Relaxed structures from a DFT study of Ca on Ga's site next to Si on Ga's site in GaN (P63mc)

They can include metastable forms and reference structures, such as a clean host or a free molecule. Learned potentials proposed many of the starting structures, and made any amorphous part.

A periodic cell (CaGa148N150Si), relaxed in DD-r2SCAN (18.4% exact exchange):
300
Lattice="15.8551 0 0 -7.9275 13.7309 0 0 0 15.4707" pbc="T T T"
Ga 0.02 1.828 0
Ga 9.515 1.835 0.001
Ga 11.053 4.532 0
Ga 4.776 4.578 0.003
Ga 7.911 4.579 0.004
Ga 6.348 7.324 0
Ga -4.771 10.089 0.005
Ga 1.604 10.092 0.003
Ga 4.762 10.057 0.001
Ga 7.922 10.071 -0.001
Ga -6.343 12.803 0.008
Ga -3.175 12.817 -0.001
Ga -0.001 12.814 0.002
Ga 3.182 12.788 0.015
Ga 6.318 12.818 0.005
N 12.668 1.82 1.772
N -0.005 1.828 1.942
N 3.166 1.83 1.94
N 6.342 1.83 1.942
N 9.513 1.829 1.94
N 1.592 4.576 1.945
N 4.762 4.577 1.948
N 7.925 4.576 1.948
N 11.094 4.569 1.942
N -3.172 7.33 1.946
N 0.003 7.331 1.945
N 3.173 7.323 1.944
N 6.345 7.323 1.945
N 9.516 7.32 1.942
N -4.762 10.074 1.95
N -1.586 10.071 1.942
N 1.592 10.075 1.948
N 4.759 10.066 1.945
N 7.925 10.07 1.943
N -3.174 12.816 1.944
N 0 12.815 1.945
N 6.336 12.816 1.942
N -6.346 12.812 1.95
N 3.172 12.807 1.95
N -1.585 4.577 2.151
Ga 14.267 0.918 2.548
Ga 1.583 0.914 2.578
Ga 4.752 0.916 2.574
Ga 7.922 0.913 2.578
Ga 11.09 0.907 2.557
Ga 0.006 3.667 2.608
Ga 3.172 3.663 2.578
Ga 6.341 3.66 2.582
Ga 9.507 3.663 2.583
Ga 12.683 3.667 2.585
Ga -1.583 6.415 2.608
Ga 1.582 6.407 2.575
Ga 4.757 6.408 2.578
Ga 7.93 6.408 2.579
Ga 11.106 6.408 2.575
Ga -3.173 9.157 2.579
Ga 0.001 9.156 2.578
Ga 3.171 9.151 2.579
Ga 6.344 9.151 2.58
Ga 9.513 9.152 2.577
Ga -4.758 11.901 2.583
Ga -1.589 11.899 2.577
Ga 1.58 11.897 2.586
Ga 4.757 11.89 2.584
Ga 7.927 11.898 2.579
N 1.582 0.912 4.523
N 4.755 0.916 4.52
N 7.928 0.915 4.521
N 11.105 0.916 4.498
N 14.255 0.922 4.495
N 12.662 3.636 4.53
N 3.175 3.661 4.525
N 6.343 3.659 4.525
N 9.508 3.66 4.523
N 1.585 6.407 4.526
N 4.758 6.408 4.523
N 7.928 6.407 4.523
N 11.1 6.404 4.523
N -3.174 9.158 4.525
N 0.002 9.159 4.525
N 3.172 9.155 4.524
N 6.342 9.153 4.524
N 9.511 9.153 4.522
N -4.758 11.902 4.526
N -1.587 11.902 4.522
N 1.584 11.903 4.526
N 4.756 11.897 4.523
N 7.924 11.901 4.522
N 0.019 3.65 4.555
N -1.587 6.429 4.557
Ga 9.513 1.83 5.149
Ga -1.587 4.575 5.125
Ga 6.339 12.819 5.147
Ga -0.002 1.827 5.159
Ga 3.169 1.831 5.155
Ga 6.34 1.83 5.157
Ga 12.679 1.826 5.17
Ga 1.591 4.577 5.168
Ga 4.757 4.577 5.156
Ga 7.925 4.577 5.158
Ga 11.094 4.573 5.161
Ga -3.174 7.329 5.168
Ga 0.002 7.328 5.167
Ga 3.171 7.322 5.154
Ga 6.342 7.322 5.157
Ga 9.514 7.322 5.154
Ga -4.759 10.07 5.156
Ga -1.586 10.07 5.155
Ga 1.586 10.07 5.157
Ga 4.757 10.066 5.159
Ga 7.927 10.069 5.157
Ga -6.344 12.815 5.157
Ga -3.172 12.817 5.157
Ga -0.003 12.815 5.158
Ga 3.171 12.815 5.15
N -0.005 1.826 7.104
N 3.17 1.829 7.099
N 6.342 1.829 7.102
N 9.513 1.828 7.094
N 12.681 1.826 7.109
N -1.589 4.575 7.089
N 1.586 4.576 7.112
N 4.758 4.577 7.1
N 7.928 4.576 7.103
N 11.096 4.575 7.105
N -3.175 7.325 7.112
N 0.001 7.325 7.111
N 3.174 7.325 7.098
N 6.343 7.323 7.101
N 9.511 7.323 7.099
N -4.76 10.07 7.1
N -1.587 10.072 7.099
N 1.587 10.071 7.101
N 4.757 10.07 7.103
N 7.926 10.07 7.102
N -6.345 12.815 7.101
N -3.172 12.816 7.101
N -0.001 12.816 7.103
N 3.171 12.816 7.095
N 6.34 12.815 7.092
Ga 1.585 0.915 7.734
Ga 4.754 0.915 7.736
Ga 7.927 0.915 7.736
Ga 11.093 0.912 7.733
Ga 14.27 0.91 7.733
Ga -0.008 3.664 7.734
Ga 3.173 3.659 7.734
Ga 6.341 3.661 7.734
Ga 9.512 3.658 7.735
Ga 12.688 3.666 7.735
Ga -1.586 6.401 7.734
Ga 1.589 6.41 7.732
Ga 4.757 6.407 7.734
Ga 7.928 6.408 7.735
Ga 11.094 6.407 7.734
Ga -3.172 9.158 7.733
Ga -0.001 9.158 7.733
Ga 3.171 9.153 7.734
Ga 6.342 9.153 7.736
Ga 9.512 9.153 7.735
Ga -4.758 11.9 7.733
Ga -1.588 11.9 7.735
Ga 1.585 11.9 7.733
Ga 4.756 11.901 7.733
Ga 7.925 11.9 7.734
N 1.585 0.915 9.677
N 4.755 0.916 9.681
N 7.928 0.916 9.683
N 11.091 0.91 9.675
N 14.268 0.907 9.672
N -0.009 3.662 9.69
N 3.175 3.658 9.675
N 6.342 3.66 9.678
N 9.511 3.655 9.682
N 12.687 3.663 9.686
N -1.586 6.401 9.687
N 1.592 6.411 9.669
N 4.758 6.408 9.678
N 7.928 6.407 9.679
N 11.092 6.405 9.675
N -3.172 9.161 9.674
N -0.001 9.162 9.674
N 3.172 9.154 9.678
N 6.342 9.153 9.68
N 9.511 9.153 9.68
N -4.759 11.902 9.677
N -1.587 11.902 9.68
N 1.586 11.902 9.679
N 4.756 11.901 9.682
N 7.923 11.901 9.681
Ga -0.004 1.824 10.306
Ga 3.168 1.831 10.315
Ga 6.34 1.83 10.314
Ga 9.513 1.827 10.319
Ga 12.681 1.823 10.285
Ga 1.591 4.581 10.298
Ga 4.756 4.577 10.311
Ga 7.925 4.576 10.31
Ga 11.095 4.577 10.309
Ga -3.178 7.328 10.298
Ga 0.007 7.328 10.297
Ga 3.173 7.323 10.314
Ga 6.342 7.321 10.313
Ga 9.512 7.323 10.316
Ga -4.758 10.071 10.312
Ga -1.587 10.069 10.314
Ga 1.586 10.069 10.311
Ga 4.756 10.067 10.311
Ga 7.927 10.069 10.314
Ga -6.343 12.815 10.311
Ga -3.173 12.815 10.313
Ga -0.002 12.814 10.312
Ga 3.169 12.814 10.315
Ga 6.34 12.815 10.319
Ga -1.589 4.578 10.352
N -0.015 1.805 12.248
N 12.675 1.805 12.219
N 1.604 4.587 12.23
N -3.193 7.34 12.229
N 0.022 7.339 12.228
N 3.164 1.83 12.261
N 6.343 1.829 12.26
N 9.522 1.823 12.275
N -1.599 4.573 12.333
N 4.762 4.578 12.254
N 7.925 4.576 12.254
N 11.089 4.573 12.255
N 3.177 7.325 12.257
N 6.345 7.322 12.257
N 9.513 7.321 12.262
N -4.763 10.075 12.253
N -1.586 10.07 12.258
N 1.592 10.076 12.254
N 4.759 10.068 12.256
N 7.926 10.072 12.26
N -6.345 12.812 12.254
N -3.174 12.816 12.258
N -0.001 12.814 12.258
N 3.171 12.817 12.267
N 6.337 12.821 12.274
Ga 1.579 0.909 12.895
Ga 4.752 0.915 12.892
Ga 7.925 0.911 12.892
Ga 11.109 0.91 12.889
Ga 14.248 0.925 12.883
Ga 0.048 3.64 12.878
Ga 12.642 3.612 12.878
Ga 3.175 3.665 12.893
Ga 6.34 3.662 12.891
Ga 9.502 3.662 12.892
Ga 1.585 6.409 12.887
Ga 4.758 6.407 12.892
Ga 7.928 6.406 12.891
Ga 11.106 6.406 12.888
Ga -1.585 6.474 12.873
Ga -3.178 9.161 12.893
Ga 0.005 9.16 12.893
Ga 3.171 9.153 12.891
Ga 6.343 9.151 12.889
Ga 9.514 9.154 12.891
Ga -4.76 11.901 12.891
Ga -1.589 11.9 12.892
Ga 1.583 11.899 12.891
Ga 4.755 11.892 12.892
Ga 7.927 11.902 12.892
N -1.581 6.697 14.744
N 1.579 0.874 14.838
N 4.757 0.914 14.837
N 7.945 0.912 14.838
N 12.451 3.371 14.801
N 0.224 3.539 14.752
N 3.225 3.659 14.834
N 6.347 3.657 14.834
N 9.468 3.652 14.833
N 1.588 6.411 14.834
N 4.765 6.41 14.838
N 7.932 6.406 14.837
N 11.121 6.375 14.839
N -3.201 9.211 14.834
N 0.032 9.218 14.834
N 3.177 9.158 14.837
N 6.345 9.153 14.834
N 9.508 9.153 14.838
N -4.764 11.908 14.835
N -1.585 11.913 14.836
N 1.598 11.924 14.836
N 4.757 11.889 14.837
N 7.906 11.918 14.84
N 11.19 0.913 14.889
N 14.117 0.989 14.882
Si 12.622 1.795 15.449
Ca -1.604 4.591 15.386
Ga 3.163 1.831 15.462
Ga 6.344 1.83 15.468
Ga 1.632 4.563 15.462
Ga 3.172 7.322 15.468
Ga 9.525 7.313 15.468
Ga -3.17 7.383 15.464
Ga 0.012 7.383 15.46
Ga -1.586 10.077 15.463

A periodic cell (CaGa148N150Si), relaxed in r2SCAN:
300
Lattice="15.919 0 0 -7.9595 13.7863 0 0 0 15.5531" pbc="T T T"
Ga 0.019 1.837 0.001
Ga 9.553 1.843 0.002
Ga 4.795 4.597 0.004
Ga 7.943 4.597 0.005
Ga 11.099 4.551 0.001
Ga 3.185 7.351 -0.002
Ga 6.373 7.353 0.001
Ga -4.79 10.13 0.006
Ga 1.61 10.133 0.004
Ga 4.782 10.097 0.002
Ga 7.954 10.112 0
Ga 3.194 12.839 0.016
Ga -6.368 12.855 0.008
Ga -3.188 12.868 0
Ga -0.001 12.866 0.003
Ga 6.343 12.87 0.006
N 12.719 1.827 1.779
N 3.178 1.838 1.95
N 9.551 1.837 1.949
N -0.005 1.836 1.952
N 6.367 1.837 1.952
N 1.598 4.595 1.955
N 4.781 4.596 1.958
N 7.957 4.595 1.957
N 11.139 4.588 1.951
N 9.555 7.35 1.952
N -3.184 7.359 1.955
N 0.003 7.36 1.954
N 3.186 7.353 1.954
N 6.371 7.352 1.954
N -4.781 10.114 1.959
N -1.592 10.112 1.951
N 1.598 10.115 1.957
N 4.778 10.107 1.954
N 7.957 10.111 1.953
N -6.371 12.864 1.959
N -3.187 12.867 1.954
N 0 12.866 1.955
N 3.185 12.859 1.96
N 6.362 12.868 1.951
N -1.591 4.595 2.159
Ga 1.589 0.918 2.593
Ga 4.771 0.92 2.589
Ga 7.954 0.916 2.592
Ga 11.135 0.911 2.571
Ga 14.325 0.922 2.562
Ga 0.005 3.682 2.623
Ga 3.185 3.678 2.593
Ga 6.367 3.675 2.597
Ga 9.546 3.678 2.597
Ga 12.735 3.682 2.598
Ga -1.59 6.44 2.623
Ga 1.588 6.433 2.59
Ga 4.776 6.433 2.593
Ga 7.962 6.434 2.593
Ga 11.151 6.434 2.589
Ga -3.185 9.194 2.594
Ga 0.001 9.192 2.592
Ga 3.184 9.187 2.594
Ga 6.369 9.188 2.595
Ga 9.551 9.189 2.592
Ga -4.777 11.949 2.598
Ga -1.595 11.947 2.591
Ga 1.586 11.945 2.6
Ga 4.776 11.938 2.599
Ga 7.959 11.946 2.594
N 1.589 0.916 4.546
N 4.775 0.919 4.543
N 7.96 0.918 4.544
N 11.15 0.92 4.52
N 14.312 0.926 4.517
N 3.187 3.676 4.548
N 6.368 3.674 4.548
N 9.546 3.675 4.546
N 1.591 6.433 4.549
N 4.777 6.434 4.546
N 7.96 6.433 4.546
N 11.145 6.43 4.546
N -3.187 9.195 4.548
N 0.002 9.196 4.548
N 3.185 9.192 4.547
N 6.368 9.19 4.547
N 9.549 9.19 4.545
N -4.777 11.95 4.549
N 4.775 11.945 4.546
N 7.956 11.949 4.545
N -1.593 11.95 4.545
N 1.591 11.951 4.549
N 0.019 3.665 4.578
N 12.713 3.651 4.553
N -1.593 6.455 4.58
Ga -0.002 1.835 5.187
Ga 3.182 1.838 5.183
Ga 6.366 1.837 5.185
Ga 9.552 1.837 5.177
Ga 12.73 1.833 5.198
Ga -1.593 4.594 5.154
Ga 1.598 4.595 5.196
Ga 4.776 4.595 5.184
Ga 7.957 4.595 5.187
Ga 11.139 4.592 5.189
Ga -3.186 7.358 5.197
Ga 0.002 7.358 5.196
Ga 3.183 7.351 5.182
Ga 6.368 7.351 5.185
Ga 9.553 7.351 5.183
Ga -4.778 10.111 5.185
Ga -1.593 10.111 5.183
Ga 1.592 10.11 5.186
Ga 4.776 10.107 5.188
Ga 7.959 10.109 5.186
Ga -6.369 12.867 5.185
Ga -3.185 12.868 5.185
Ga -0.003 12.867 5.186
Ga 3.184 12.867 5.178
Ga 6.365 12.871 5.175
N -0.005 1.834 7.141
N 3.183 1.836 7.136
N 6.367 1.836 7.139
N 9.551 1.836 7.13
N 12.732 1.834 7.145
N -1.596 4.593 7.125
N 1.593 4.595 7.149
N 4.777 4.595 7.137
N 7.96 4.594 7.14
N 11.141 4.593 7.142
N -3.188 7.354 7.149
N 0.001 7.355 7.148
N 3.187 7.354 7.135
N 6.368 7.352 7.138
N 9.549 7.353 7.136
N -4.779 10.111 7.137
N -1.593 10.112 7.136
N 1.593 10.112 7.138
N 4.776 10.111 7.14
N 7.958 10.11 7.139
N -6.371 12.866 7.138
N -3.185 12.868 7.138
N -0.001 12.868 7.139
N 3.184 12.868 7.131
N 6.366 12.867 7.128
Ga 1.591 0.919 7.776
Ga 4.774 0.919 7.778
Ga 7.959 0.919 7.777
Ga 11.138 0.916 7.775
Ga 14.327 0.913 7.775
Ga -0.009 3.678 7.777
Ga 3.185 3.674 7.776
Ga 6.367 3.675 7.776
Ga 9.551 3.673 7.777
Ga 12.74 3.681 7.777
Ga -1.593 6.426 7.777
Ga 1.596 6.436 7.775
Ga 4.776 6.433 7.776
Ga 7.96 6.434 7.777
Ga 11.139 6.433 7.777
Ga -3.185 9.194 7.775
Ga -0.001 9.194 7.776
Ga 3.184 9.19 7.776
Ga 6.368 9.19 7.778
Ga 9.551 9.19 7.777
Ga -4.777 11.948 7.776
Ga -1.594 11.948 7.777
Ga 1.592 11.948 7.775
Ga 4.775 11.949 7.775
Ga 7.957 11.948 7.776
N 1.591 0.919 9.728
N 4.774 0.919 9.732
N 7.96 0.92 9.733
N 11.136 0.914 9.725
N 14.325 0.911 9.722
N -0.009 3.677 9.741
N 3.188 3.673 9.726
N 6.368 3.674 9.729
N 9.55 3.67 9.732
N 12.738 3.678 9.736
N -1.592 6.427 9.738
N 1.598 6.437 9.72
N 4.777 6.433 9.728
N 7.96 6.433 9.73
N 11.137 6.431 9.726
N -3.185 9.197 9.725
N -0.001 9.198 9.725
N 3.184 9.191 9.729
N 6.368 9.19 9.731
N 9.55 9.19 9.73
N -4.778 11.95 9.728
N -1.593 11.95 9.73
N 1.593 11.95 9.73
N 4.775 11.949 9.732
N 7.955 11.949 9.731
Ga 12.732 1.831 10.341
Ga -0.005 1.831 10.362
Ga 3.181 1.839 10.371
Ga 6.365 1.838 10.369
Ga 9.552 1.835 10.375
Ga -1.596 4.596 10.408
Ga 1.597 4.6 10.355
Ga 4.776 4.595 10.367
Ga 7.957 4.595 10.366
Ga 11.14 4.596 10.365
Ga -3.191 7.358 10.355
Ga 0.007 7.357 10.354
Ga 3.185 7.352 10.37
Ga 6.368 7.351 10.369
Ga 9.551 7.352 10.372
Ga -4.777 10.111 10.368
Ga -1.593 10.11 10.37
Ga 1.592 10.11 10.367
Ga 4.775 10.108 10.367
Ga 7.959 10.11 10.37
Ga -6.369 12.867 10.367
Ga -3.186 12.867 10.369
Ga -0.002 12.866 10.368
Ga 3.182 12.866 10.371
Ga 6.366 12.867 10.374
N -0.015 1.812 12.312
N 3.177 1.837 12.326
N 6.368 1.836 12.324
N 9.56 1.83 12.339
N 12.726 1.813 12.283
N 1.611 4.606 12.295
N 4.781 4.596 12.318
N 7.957 4.594 12.318
N 11.134 4.591 12.32
N -3.205 7.369 12.294
N 0.022 7.369 12.293
N 3.19 7.355 12.322
N 6.37 7.352 12.322
N 9.552 7.351 12.326
N -4.782 10.115 12.318
N -1.593 10.111 12.323
N 1.599 10.116 12.319
N 4.778 10.109 12.32
N 7.958 10.112 12.324
N -6.371 12.864 12.319
N -3.187 12.868 12.322
N -0.001 12.866 12.322
N 3.184 12.868 12.332
N 6.363 12.873 12.338
N -1.605 4.592 12.397
Ga 12.693 3.627 12.948
Ga 0.048 3.655 12.948
Ga -1.591 6.5 12.944
Ga 1.586 0.913 12.964
Ga 4.771 0.919 12.962
Ga 7.957 0.914 12.961
Ga 11.154 0.913 12.959
Ga 14.306 0.929 12.953
Ga 3.188 3.68 12.963
Ga 6.366 3.676 12.96
Ga 9.541 3.677 12.961
Ga 1.592 6.435 12.957
Ga 4.778 6.433 12.962
Ga 7.961 6.432 12.961
Ga 11.151 6.432 12.958
Ga -3.19 9.198 12.963
Ga 0.005 9.197 12.963
Ga 3.184 9.19 12.961
Ga 6.369 9.188 12.959
Ga 9.552 9.191 12.961
Ga -4.779 11.949 12.961
Ga -1.595 11.948 12.961
Ga 1.589 11.947 12.96
Ga 4.774 11.939 12.961
Ga 7.959 11.95 12.961
N 0.222 3.555 14.831
N -1.587 6.721 14.823
N 1.584 0.878 14.916
N 4.776 0.918 14.915
N 7.977 0.916 14.915
N 12.504 3.385 14.88
N 3.238 3.674 14.912
N 6.373 3.672 14.912
N 9.507 3.667 14.911
N 1.594 6.437 14.912
N 4.784 6.436 14.916
N 7.965 6.432 14.915
N 11.167 6.401 14.917
N -3.214 9.248 14.912
N 3.19 9.194 14.915
N 6.371 9.189 14.912
N 9.547 9.19 14.916
N 0.032 9.255 14.912
N 4.776 11.936 14.915
N -4.783 11.956 14.913
N -1.592 11.96 14.914
N 1.604 11.972 14.914
N 7.939 11.967 14.918
N 11.236 0.917 14.968
N 14.173 0.994 14.96
Ga 3.176 1.839 15.545
Si 12.673 1.804 15.531
Ca -1.611 4.61 15.471
Ga 1.638 4.582 15.545
Ga -3.182 7.412 15.547
Ga 0.012 7.412 15.543
Ga -1.592 10.118 15.546
Ga 6.369 1.838 15.551
Ga 9.563 7.343 15.551

A periodic cell (CaGa148N150Si, charge +1, net moment 1 μB), relaxed in HSEsol:
300
Lattice="15.8109 0 0 -7.9054 13.6926 0 0 0 15.4283" pbc="T T T"
Ga 0.004 1.82 0.006
Ga 3.169 1.833 0.007
Ga 6.292 1.834 0.007
Ga 9.37 1.853 0.037
Ga 1.57 4.584 0.006
Ga 4.739 4.569 -0.001
Ga 7.915 4.573 0
Ga 11.091 4.635 0.011
Ga -3.163 7.3 0.003
Ga 0.028 7.304 0.014
Ga 3.177 7.302 0.002
Ga 6.328 7.298 0
Ga 9.48 7.32 0.005
Ga -1.583 10.04 0.004
Ga 1.571 10.003 0.006
Ga 4.754 10.029 0.001
Ga 7.917 10.027 0.004
Ga 3.132 12.652 0.033
Ga -3.169 12.781 0
Ga -0.02 12.767 0.004
Ga 6.368 12.751 0.002
N -1.578 4.582 1.772
N -0.001 1.833 1.938
N 3.164 1.83 1.943
N 6.323 1.827 1.942
N 9.482 1.826 1.95
N 1.579 4.57 1.936
N 4.744 4.565 1.936
N 7.913 4.563 1.936
N 11.073 4.572 1.94
N -3.16 7.304 1.934
N 0.008 7.306 1.943
N 3.167 7.303 1.938
N 6.327 7.301 1.938
N 9.488 7.305 1.942
N -4.741 10.042 1.936
N -1.579 10.042 1.939
N 1.581 10.037 1.94
N 4.745 10.041 1.939
N 7.909 10.038 1.942
N -6.326 12.785 1.935
N -3.162 12.783 1.938
N 0 12.78 1.94
N 3.16 12.773 1.948
N 6.329 12.774 1.943
N 12.641 1.821 2.085
Ga 0 3.653 2.546
Ga 1.581 0.916 2.573
Ga 4.74 0.913 2.577
Ga 7.896 0.909 2.587
Ga 11.068 0.91 2.614
Ga 14.224 0.91 2.59
Ga 12.648 3.644 2.567
Ga 3.165 3.653 2.573
Ga 6.326 3.654 2.573
Ga 9.492 3.657 2.582
Ga -1.578 6.401 2.552
Ga 1.591 6.395 2.578
Ga 4.748 6.39 2.574
Ga 7.908 6.391 2.574
Ga 11.066 6.398 2.58
Ga -3.162 9.134 2.572
Ga -0.001 9.133 2.58
Ga 3.167 9.128 2.575
Ga 6.329 9.127 2.573
Ga 9.489 9.131 2.576
Ga -4.746 11.87 2.569
Ga -1.586 11.868 2.575
Ga 1.574 11.861 2.585
Ga 4.754 11.865 2.582
Ga 7.909 11.865 2.575
N 1.581 0.917 4.51
N 4.742 0.914 4.513
N 7.902 0.914 4.519
N 11.051 0.905 4.545
N 14.242 0.906 4.532
N -0.012 3.661 4.484
N 3.16 3.654 4.508
N 6.325 3.653 4.509
N 9.492 3.651 4.517
N 12.66 3.675 4.508
N -1.579 6.383 4.486
N 1.583 6.392 4.51
N 4.744 6.39 4.51
N 7.907 6.39 4.511
N 11.068 6.394 4.512
N -3.161 9.128 4.508
N -0.002 9.128 4.513
N 3.162 9.128 4.511
N 6.326 9.127 4.51
N 9.489 9.129 4.513
N -4.744 11.868 4.507
N -1.583 11.867 4.511
N 1.579 11.864 4.518
N 4.743 11.868 4.519
N 7.908 11.865 4.513
Ga 0 1.829 5.142
Ga 3.161 1.828 5.143
Ga 6.32 1.829 5.145
Ga 12.652 1.829 5.123
Ga 1.578 4.565 5.134
Ga 4.743 4.566 5.144
Ga 7.906 4.566 5.144
Ga 11.073 4.57 5.147
Ga -3.16 7.303 5.137
Ga 0.001 7.301 5.137
Ga 3.165 7.303 5.146
Ga 6.326 7.303 5.144
Ga 9.486 7.305 5.146
Ga -4.743 10.043 5.143
Ga -1.583 10.042 5.145
Ga 1.581 10.037 5.146
Ga 4.745 10.039 5.143
Ga 7.907 10.041 5.143
Ga -6.324 12.782 5.142
Ga -3.165 12.78 5.144
Ga -0.003 12.778 5.147
Ga 9.481 1.826 5.161
Ga -1.579 4.57 5.154
Ga 3.16 12.774 5.16
Ga 6.329 12.778 5.154
N 0 1.831 7.083
N 3.16 1.829 7.081
N 6.321 1.828 7.082
N 9.484 1.828 7.098
N 12.648 1.83 7.076
N -1.58 4.567 7.089
N 1.58 4.565 7.073
N 4.742 4.565 7.082
N 7.904 4.566 7.081
N 11.07 4.566 7.086
N -3.16 7.304 7.075
N -0.001 7.301 7.075
N 3.162 7.301 7.083
N 6.325 7.302 7.082
N 9.488 7.303 7.084
N -4.742 10.042 7.082
N -1.582 10.041 7.083
N 1.58 10.038 7.083
N 4.744 10.037 7.08
N 7.906 10.041 7.081
N -6.324 12.782 7.08
N -3.164 12.781 7.082
N -0.003 12.779 7.083
N 3.161 12.778 7.097
N 6.325 12.782 7.093
Ga 1.58 0.914 7.711
Ga 4.74 0.914 7.712
Ga 7.898 0.911 7.711
Ga 11.073 0.916 7.717
Ga 14.226 0.919 7.715
Ga 12.648 3.647 7.716
Ga 0.005 3.654 7.71
Ga 3.16 3.654 7.712
Ga 6.323 3.653 7.713
Ga 9.485 3.658 7.711
Ga -1.581 6.396 7.711
Ga 1.58 6.389 7.712
Ga 4.744 6.39 7.713
Ga 7.906 6.391 7.713
Ga 11.071 6.393 7.713
Ga -3.163 9.128 7.714
Ga -0.002 9.126 7.712
Ga 3.163 9.127 7.713
Ga 6.326 9.127 7.712
Ga 9.487 9.13 7.712
Ga -4.745 11.868 7.714
Ga -1.585 11.867 7.713
Ga 1.575 11.863 7.711
Ga 4.746 11.861 7.71
Ga 7.909 11.866 7.712
N 7.895 0.91 9.649
N 0.005 3.656 9.646
N -1.581 6.397 9.649
N 1.572 11.86 9.649
N 4.745 11.858 9.645
N 7.909 11.866 9.649
N 1.579 0.914 9.651
N 4.738 0.913 9.651
N 11.072 0.916 9.673
N 14.224 0.92 9.669
N 12.648 3.648 9.666
N 3.159 3.655 9.654
N 6.324 3.653 9.654
N 9.485 3.66 9.65
N 1.579 6.389 9.656
N 4.744 6.39 9.653
N 7.906 6.39 9.653
N 11.072 6.394 9.656
N -3.163 9.126 9.656
N -0.003 9.125 9.653
N 3.162 9.127 9.652
N 6.326 9.127 9.651
N 9.488 9.129 9.651
N -4.746 11.868 9.654
N -1.586 11.866 9.653
Ga 0.006 1.834 10.278
Ga 3.159 1.827 10.281
Ga 6.316 1.828 10.279
Ga 9.469 1.833 10.254
Ga 12.651 1.831 10.314
Ga -1.574 4.572 10.257
Ga 1.581 4.565 10.289
Ga 4.742 4.565 10.284
Ga 7.902 4.568 10.285
Ga 11.066 4.57 10.28
Ga -3.159 7.304 10.289
Ga 0 7.302 10.285
Ga 3.164 7.302 10.281
Ga 6.325 7.303 10.282
Ga 9.486 7.306 10.28
Ga -4.744 10.043 10.283
Ga -1.583 10.041 10.282
Ga 1.579 10.034 10.279
Ga 4.745 10.036 10.283
Ga 7.906 10.041 10.281
Ga -6.326 12.782 10.285
Ga -3.166 12.781 10.282
Ga -0.006 12.777 10.279
Ga 3.161 12.76 10.254
Ga 6.326 12.772 10.271
N 3.161 1.83 12.221
N 6.313 1.829 12.219
N 9.454 1.836 12.195
N 0.01 1.85 12.219
N -1.565 4.581 12.189
N 1.573 4.565 12.24
N 4.741 4.564 12.226
N 7.907 4.564 12.229
N 11.066 4.573 12.225
N -3.151 7.298 12.241
N -0.002 7.299 12.234
N 3.164 7.301 12.222
N 6.326 7.301 12.223
N 9.486 7.306 12.219
N -4.741 10.042 12.225
N -1.581 10.041 12.223
N 1.578 10.029 12.22
N 4.744 10.035 12.224
N 7.907 10.037 12.219
N 3.156 12.746 12.194
N -6.328 12.787 12.227
N -3.165 12.782 12.223
N -0.004 12.778 12.222
N 6.323 12.761 12.202
N 12.637 1.836 12.318
Ga 11.01 0.878 12.735
Ga 7.883 0.911 12.84
Ga 14.28 0.879 12.849
Ga 9.489 3.655 12.847
Ga 12.671 3.724 12.847
Ga 1.568 11.849 12.841
Ga 4.748 11.859 12.847
Ga 1.584 0.92 12.859
Ga 4.735 0.914 12.851
Ga -0.015 3.666 12.851
Ga 3.161 3.651 12.855
Ga 6.322 3.653 12.854
Ga -1.572 6.384 12.854
Ga 1.588 6.394 12.855
Ga 4.746 6.39 12.853
Ga 7.907 6.393 12.853
Ga 11.061 6.403 12.854
Ga -3.161 9.132 12.854
Ga -0.004 9.127 12.852
Ga 3.164 9.125 12.853
Ga 6.329 9.126 12.854
Ga 9.487 9.131 12.854
Ga -4.747 11.87 12.855
Ga -1.589 11.866 12.853
Ga 7.908 11.859 12.856
N 10.708 0.699 14.667
N 14.408 0.804 14.731
N 1.603 0.941 14.797
N 4.737 0.914 14.792
N 7.859 0.901 14.785
N 9.534 3.649 14.798
N -0.133 3.744 14.842
N 3.139 3.66 14.798
N 6.33 3.654 14.797
N 12.785 3.961 14.776
N -1.539 6.305 14.847
N 1.591 6.396 14.795
N 4.748 6.388 14.793
N 7.913 6.389 14.794
N 11.057 6.431 14.791
N -3.15 9.114 14.795
N -0.014 9.11 14.793
N 3.165 9.126 14.795
N 6.33 9.121 14.794
N 9.494 9.128 14.792
N 1.542 11.824 14.786
N 7.931 11.829 14.792
N -4.743 11.868 14.794
N -1.591 11.861 14.793
N 4.747 11.866 14.794
Ca 12.55 1.801 15.292
Si -1.576 4.626 15.413
Ga -4.741 10.041 15.426
Ga -6.327 12.789 15.422
